DFT results

Be-substituted rocksalt MgO (4 Be_Mg per 16-f.u. cell), one quasi-random cell, (001) film clamped to the lattice of VN, space group P1, pseudocubic axes a ≤ b / r2SCAN+rVV10 (remark: not checked against measurements) / length of lattice vector a 4.082 Å / b lattice parameter 4.090 Å / c-axis length 4.222 Å / formula unit volume V_fu 17.61 Å3 / largest departure of a unit-cell angle from 90° 1.5 deg
gas-phase dissociative ionization e⁻ + GeMe3(NSi2H6) → GeMe3⁺ + NSi2H6 + 2 e⁻ / r2SCAN-D4//ωB97X-D3(BJ) (remark: not checked against measurements) / thermodynamic threshold (T = 0 K) 10.24 eV
gas-phase reaction Ge(vinyl)Cl3 → GeCl3 + vinyl / ωB97M(2)//PBE0-D3(BJ) (remark: not checked against measurements) / bond dissociation enthalpy (BDE) at 298 K 364.7 kJ mol⁻¹
the gas-phase dissociative electron attachment e⁻ + CHF2Br → CHF2 + Br⁻ / B2GP-PLYP-D3(BJ)//ωB97X-D3(BJ) (remark: not checked against measurements) / thermodynamic threshold (T = 0 K) -0.40 eV
gaseous Rh(Me-amd)(CO)2, 10 Pa in 100 Pa of N2, Me-amd: N,N'-dimethylacetamidinate / unimolecular rate theory on ωB97M(2)//PBE0-D3(BJ) (remark: the same calculation in ωB97M-V missed its lab check on main-group rates) / log₁₀ k_uni,tot (s⁻¹), upper bound for one-step decomposition at T = 100 °C -12.9 / log₁₀ k_uni,tot (s⁻¹), upper bound for one-step decomposition at T = 200 °C -6.3 / log₁₀ k_uni,tot (s⁻¹), upper bound for one-step decomposition at T = 300 °C -2.1 / log₁₀ k_uni,tot (s⁻¹), upper bound for one-step decomposition at T = 400 °C 0.9 / temperature giving an upper bound of 0.01 s⁻¹ on the total first-order rate constant for one-step unimolecular decomposition 300 °C
bare Pt(111), one impact of a neutral 14.3 eV Xe atom, incident at 45° from the normal, on a line that passes 1.69 Å from Pt at the top and 0.41 Å from Pt at the top, slab at 0 K, depths below the host's highest atom, negative above it / r2SCAN molecular dynamics (remark: one trajectory, not a mean) / increase in potential energy at t = 1.3 fs -0.07 eV / increase in potential energy at t = 16.5 fs -0.10 eV / increase in potential energy at t = 30.6 fs -0.11 eV / increase in potential energy at t = 44.8 fs -0.01 eV / increase in potential energy at t = 59 fs 0.67 eV / increase in potential energy at t = 74.2 fs 3.46 eV
HfO2/SiO2/Si(001), O atom (bonded to 2 Si at 1.61 to 1.70 Å with an angle of 160°; 1.7 Å from the defect's centre; at the Si/SiO2 interface at the channel's lower face) at a Si dangling bond (backed by two Si and one O) (charge -1; 0.1 Å into the Si from the Si/SiO2 interface at the channel's lower face) in a stack / r2SCAN ΔSCF on HSE06 geometries (remark: atoms' shifts narrowly missed their lab check; one small model of the interface) / ΔE_B(O 1s) relative to the average inside the defect-free amorphous SiO2 on the upper channel surface -2.21 eV
cyclo[C(CH2CH3)(O)CHCHCHCH]* on Ir(211) / r2SCAN+rVV10//rev-vdW-DF2 (remark: the same calculation in rev-vdW-DF2 missed its lab check) / formation energy w.r.t. CH4(g) + H2O(g) + H2(g) 5.35 eV
gas-phase reaction Mo(EtCp)(CO)2(NO) → Mo(EtCp)(CO)2 + NO / a collision-limit estimate on CCSD(T)//PBE0-D3(BJ) (remark: not checked against measurements; a ground state's spin is unsure) / log10 of an upper bound on the high-pressure rate constant in s⁻¹ at 200 °C -19.5 / log10 of an upper bound on the high-pressure rate constant in s⁻¹ at 300 °C -12.7 / log10 of an upper bound on the high-pressure rate constant in s⁻¹ at 400 °C -8.0
gas-phase dissociation MnMe2⁺ → MnMe⁺ + CH3 / ωB97M-V//ωB97X-D3(BJ) (remark: not checked against measurements) / 0 K dissociation energy 1.65 eV
clean Mo(110), reaction [C4H9S]* + HfCl4 → Cl* + [C4H9S]HfCl3 at a full inhibitor layer of butanethiol (bound by BuSH → C4H9S* + ½ H2; 5.9 per nm²), 1.54 nm² cell, gas at 10 Pa / transition-state theory on rev-vdW-DF2//r2SCAN+rVV10 (remark: not checked against measurements; from a constrained structure, not a true saddle; the top may be a constrained point on the way into the layer; with estimated vibrations) / Arrhenius E_a of the reaction from the adsorbed state at 250 °C 3.32 eV / log10 k_fwd (k_fwd in s⁻¹, adsorbed reactant) at 250 °C -19.9 / lg of the reactive collision probability at the surface at 250 °C -34.7
4H-carborundum, pair made of the N interstitial and the N interstitial, 4H polytype, charge -1, spin 1/2, about C1 symmetry, nucleus: N with 1 C at 1.38 Å and 3 Si at 1.80 to 2.01 Å, part of the defect and with the most spin / r2SCAN on HSE06 geometries (remark: this charge is never the stable one) / ¹⁴N nuclear quadrupole coupling constant -3.71 MHz / net spin within the atom's Voronoi cell 0.353 electrons
clean (110) surface of NiAl, intact adsorbed Ni(CO)4, coverage 1.08 per nm² / r2SCAN on r2SCAN+rVV10 geometries (remark: partly dissociated, with a bond stretched by over 18%; at best metastable, as a reacted form is lower) / post-adsorption work function φ 5.07 eV
reaction Mo(N(CH3)2)2* → Mo(N(CH3)2)* + N(CH3)2* on Si-terminated hexagonal MoSi2(10-11) / r2SCAN+rVV10//rev-vdW-DF2 (remark: the same calculation in rev-vdW-DF2 missed its lab check; only an estimate, as no saddle converged) / E_TS − E_IS, with the adsorbed reactant as initial state 0.40 eV
bare Cu(111), reaction Ru(EtCp)2 → Ru(EtCp)* + EtCp* (Ru(EtCp)2 = bis(ethylcyclopentadienyl)ruthenium) at a full inhibitor layer of CF3COOH (bound by CF3COOH → C2O2F3* + ½ H2; 6.1 per nm²), less one molecule per cell,, 1.48 nm² cell / rev-vdW-DF2//r2SCAN+rVV10 (remark: not checked against measurements; a surface atom is drawn up, over an unknown barrier; from a constrained structure, not a true saddle; the inhibitors move aside, over an unknown barrier) / transition-state level, with the zero of energy at the separated reactants 3.44 eV / ΔE_TS, inhibited minus uninhibited surface, each at its best site 3.34 eV
a-HfO2/a-In3GaZn2O8 stack, Ga atom (bonded to 4 O at 1.84 to 1.88 Å; 6.5 Å into the amorphous In3GaZn2O8 from the interface) in a stack / HSE06 ΔSCF (remark: atoms' shifts narrowly missed their lab check; one small model of the interface) / ΔBE(Ga 2p) vs. the amorphous In3GaZn2O8 interior mean 0.02 eV
reaction SOF3(g) → SOF2(g) + F(g) / ωB97M-V//ωB97X-D3(BJ) (remark: not checked against measurements) / bond dissociation energy at 0 K 0.93 eV
cubic yttrium(III) oxide, pair made of N replacing O and an O vacancy, charge -1 / DFT (r2SCAN) (remark: leaves out electrons in basins with no nucleus) / Bader charge on a single O atom at 3.3 Å from the defect centre -1.49 e / Bader charge on a single Y atom at 3.4 Å from the defect centre 1.90 e / Bader charge on a single Y atom at 3.5 Å from the defect centre 2.15 e / Bader charge on a single O atom at 3.8 Å from the defect centre -1.46 e / average Bader charge of 2 O atoms 3.9 Å from the defect center -1.48 e / average Bader charge of 2 O atoms 4.4 Å from the defect center -1.48 e
initially bare TaN(100) in its cubic phase, after Cl-for-N substitution of 1.3 N per nm² at 3 Cl per N, 0.77 nm² cell / r2SCAN+rVV10 (remark: r2SCAN+rVV10's magnetism here may be an artefact; the starting surface has a lower form) / no. of broken back bonds (whole cell) 0.0
interstitial H near the interface of Si3N4 on the polar faces of Al0.25Ga0.75N, 3.6 Å into the Al0.25Ga0.75N from interface 1, the metal face, (0001), of Al0.25Ga0.75N against Si3N4, bonded to 1 N at charge +1, bonded to 1 Al + 2 Ga at charge -1 / hybrid DFT (HSE06) (remark: one site in one model; a metastable level; the H stays a proton, with its electrons on the stack's own atoms; its depth differs with its charge; this method missed its lab check) / trap energy E_T − E_V for the 0/-1 transition, with respect to the Al0.25Ga0.75N valence band 2.47 eV / trap depth below the Al0.25Ga0.75N conduction band edge, 0/-1 transition 1.25 eV / 0/-1 trap level above the valence band edge of amorphous Si3N4 1.68 eV / energy from the 0/-1 transition level up to the amorphous Si3N4 CBM 2.77 eV
the gas-phase dissociative electron attachment e⁻ + SiHCl2I → SiHCl2 + I⁻ / ωB97M-V//ωB97X-D3(BJ) (remark: not checked against measurements) / thermodynamic threshold (T = 0 K) 0.19 eV
clean W(110), N atom (in N2; bonded to N, and to 3 W of the surface; one of 2 alike) of reacted N2O (split into N2 (on W) and O (on W)), coverage 0.88 per nm² / RPBE ΔSCF on r2SCAN+rVV10 geometries (remark: not checked against measurements; other products may be lower) / N 1s core-electron binding energy shift (ΔCEBE) from N-bound N in N2O vapor, vacuum-referenced by adding the adsorbate-free surface's work function -5.10 eV
wurtzite GaN (P63mc), Si on Ga's site next to a vacancy of Ga, charge 0, spin 1, about C1 symmetry, nucleus: Ga with 4 N at 1.93 to 1.95 Å, 1.93 Å from the atom with the most spin / PBEsol on HSE06 geometries (remark: the ground state is unsure; the isotropic part lacks core polarization) / A_iso(⁶⁹Ga) -39.3 MHz / Ga-69 dipolar hyperfine constant A_dip (A∥ = A_iso + 2A_dip) 1.73 MHz
magnesia (Fm-3m), vacancy-mediated Cl diffusion on the O sublattice, path: the lowest for long-range travel, charge +1 / DD-r2SCAN (remark: a rival form or path lies close; not checked against measurements) / lowest principal value of the elastic dipole difference, saddle point minus orientation-averaged ground state (positive = expansive) 6.6 eV / second-largest eigenvalue of the migration dipole tensor P_sad − ⟨P_gs⟩, ground state averaged over its orientations, positive sign for dilation 9.7 eV / highest principal value of the activation elastic dipole tensor (saddle point minus orientation-averaged ground state, positive for expansion) 19.7 eV